We ran r²SCAN+U+rVV10 shifted to the HSE06 gap on CrScCsCl6 (C2) and found that its refractive index (589 nm, 42° from c) is 1.66, its refractive index at 589 nm for light polarized at 45° to a is 1.70 and its refractive index at 589 nm for light polarized along b is 1.70.
We ran r²SCAN+rVV10 shifted to the HSE06 gap on beta-WCl6 and found that its real part of the refractive index at 589 nm with the electric field perpendicular to c is 2.61 and its real part of the refractive index for E ∥ c at 589 nm is 2.82.
When Al2SrGe2O8 (C2/c) is calculated with r²SCAN shifted to the HSE06 gap, the refractive index at 589 nm for light polarized at 36° to a is 1.61, the refractive index at 589 nm for light polarized along b is 1.62 and the refractive index (589 nm, 26° from c) is 1.63.
When BiCeNSe2 (P4/nmm) is calculated with r²SCAN shifted to the HSE06 gap+SOC, the real part of the refractive index at 589 nm with the electric field perpendicular to c is 3.60 and the real part of the refractive index for E ∥ c at 589 nm is 4.24.
When Er3NdS6 (P2_1/m) is calculated with r²SCAN shifted to the HSE06 gap, the refractive index at 589 nm for light polarized at 7° to a is 2.64, the refractive index at 589 nm for light polarized along b is 2.67 and the n(589 nm) nearly ⊥ ab is 2.68.
When MnMgO2 (P2_1/m) is calculated with r²SCAN+U shifted to the HSE06 gap, the refractive index at 589 nm for light polarized at 44° to a is 1.91, the refractive index at 589 nm for light polarized along b is 1.93 and the refractive index (589 nm, 24° from c) is 1.94.
We ran r²SCAN shifted to the HSE06 gap+SOC on Bi2Au2Na3K (Pm) and found that its refractive index at 589 nm for light polarized along b is 2.84, its refractive index at 589 nm for light polarized almost perpendicular to the bc plane is 3.54 and its refractive index (589 nm, 3° from c) is 3.70.
When TaMnCa2O6 (P2_1/m) is calculated with r²SCAN+U shifted to the HSE06 gap, the refractive index (589 nm, 30° from c) is 2.09, the refractive index at 589 nm for light polarized at 35° to a is 2.18 and the refractive index at 589 nm for light polarized along b is 2.30.